Crystal & Symmetry & System & Theory & Remark & Result \\
\hline
PdSSe & Cc & (1 1 -1) face & r2SCAN+rVV10 & may be polar & γ_surf 0.93 J/m2 \\
ScTi3Zn4 & Im-3m & - & DFT-PBEsol & - & mass per unit volume 5.99 g/cm³; formation energy with respect to competing phases 44 meV atom⁻¹; DOS(E_F) 0.81 per eV per atom \\
CdIInSe & R3m & temperature: 300 & Boltzmann equation in PET-OMat, on a structure that the potential relaxed and DFT didn't & - & mode-averaged relative phonon linewidth ⟨Γ/ω⟩ (MLFF + BTE, 300 K) 9.90 % \\
CoTe8Zn7 & F-43m & - & r2SCAN+rVV10 & - & incompressibility 52 GPa \\
BBeGaO4 & I-4 & - & hybrid DFT (HSE06) & - & total magnetic moment per atom 0.00 μB per atom \\
Nb2NiTe6 & C2/m & - & r2SCAN+rVV10 & - & mass per unit volume 7.15 g/cm³; formation energy with respect to competing phases 32 meV atom⁻¹; atomization energy per atom 4.14 eV atom⁻¹; DOS(E_F) 0.39 per eV per atom \\
BaInO & P4/mmm & - & DFT (r2SCAN) & - & G 20 GPa; elastic modulus 53 GPa \\
In7O12Sn & R-3 & - & DFT (r2SCAN) & - & atomic volume 13.3 Å³ per atom \\